Computed values

Within r²SCAN+rVV10, a freestanding HfO$_2$ membrane with (112) faces and 8 cation layers, derived from the tetragonal P42/nmc polymorph (indexed on a 3.6 × 3.6 × 5.2 Å cell, bare) (remark: not checked against measurements; it may have no barrier to the lower form; only metastable) is found to have a mean bond length in cation layer 1 (counted from the face with the higher vacuum level) of 2.073 Å, a mean bond length in cation layer 2 (counted from the face with the higher vacuum level) of 2.132 Å, a mean bond length in cation layer 3 (counted from the face with the higher vacuum level) of 2.124 Å, a mean bond length in cation layer 4 (counted from the face with the higher vacuum level) of 2.148 Å, a mean bond length in cation layer 5 (counted from the face with the higher vacuum level) of 2.151 Å and a mean bond length in cation layer 6 (counted from the face with the higher vacuum level) of 2.122 Å.
Within rev-vdW-DF2, the reaction 1/2 [RhCl(CO)2]2(g) + 2 SiH2I2(g) → RhSi(s) + SiI4(g) + 2 CO(g) + 3/2 H2(g) + HCl(g) (remark: this method missed its lab check, putting depositions too far uphill) is found to have an electronic reaction energy of -0.19 eV, a reaction free energy with each gas at 1 bar (200 °C) of -2.01 eV, a reaction free energy with each gas at 1 bar (300 °C) of -2.35 eV and a reaction free energy with each gas at 1 bar (400 °C) of -2.69 eV.